First-principles data

Calculations on the reaction Nb-O + H2O → Nb-OH + H-O of one molecule with one Nb-O bond in Nb$_2$O$_5$ (amorphous) (at one 2 Å bond picked as typical, with the attacked Nb bonded to 6 O, and the leaving O to 2 Nb at an angle of 163° to the bond) with r2SCAN on r2SCAN+rVV10 geometries (remark: barely checked against measurements; a learned potential made the glass; other bonds change too; probably about 0.2 eV too low, to judge by coupled cluster on molecules; the search is unsure in glasses with a metal; the attacked bond doesn't fully break) yield a transition-state energy (relative to the free gas and the empty glass) of 0.72 eV.
With PBEsol on HSE06 geometries, we obtain for C$_{\mathrm{i}}$ in GaAs (charge 0, spin 1, about Cs symmetry, nucleus: Ga with 1 C at 1.97 Å and 3 As at 2.43 to 2.54 Å, 1.97 Å from the atom with the most spin, the lower in isotropic coupling's size of 2 such) (remark: the isotropic part lacks core polarization) an isotropic ⁶⁹Ga hyperfine coupling a of 96.2 MHz and an axial ⁶⁹Ga hyperfine coupling b (A∥ = a + 2b) of 4.10 MHz.